DFT results

When AlTaO4 [P2/c] (partner: Ni(111)) is calculated with r2SCAN+rVV10, the work of adhesion to Ni(111) (r2SCAN+rVV10) is 1.37 J/m^2.